Computed values

crystal  system  method  result
4H-carborundum  H interstitial defect neighboring vanadium at the Si position, 4H polytype, charge +2, on the Si site with 4 C at 1.88 to 1.89 Å, atom: Si with 4 C at 1.84 to 1.97 Å and 1 V at 2.52 Å, 2.5 Å from the defect  r2SCAN  net Bader charge on Si in the ground state 2.69 e; Δq<sub>Bader</sub>(Si) relative to the pristine bulk -0.04 e
adsorbate-free CoSi<sub>2</sub>(111) cut to expose an intact Si-Co-Si sandwich layer  surface Si atom (bonded to 3 Co and 3 Si, and to O of the adsorbate; 0.1 Å below the adsorbate-free surface's top heavy atom; one of 3 alike) beside intact adsorbed Ti(OMe)4, adsorbed at an areal density of 0.91/nm²  r2SCAN on r2SCAN+rVV10 geometries  Si Bader charge (ground state) 1.02 e; Bader atomic charge q(Si) in the core-hole final state, hole charge counted 0.16 e